Simulation summary

Calculations on the band of the Si-O stretch of O bonded to Ru and Si (mixed with the Si-O stretch of OH bonded to Si; the lower in wavenumber of 2 such; one mode per cell) at the reacting site after the step O-H* + O-Ru(C5H5)* → (O)2Ru* + CpH (earlier: RuCp2 binds at O-H and loses Cp as CpH) on amorphous SiO2 with 4.1 OH per nm² (1.5 nm² cell) with r2SCAN+rVV10 (remark: one small patch, and a learned potential made the glass; the product may have lower forms) yield a mean length of the bonds involved in the stretch of 1.615 Å, a bond-parallel Cartesian force constant k∥ between the two bonded atoms of 27.0 eV/Å² and a contribution of the assigned motion to the band of 63 %.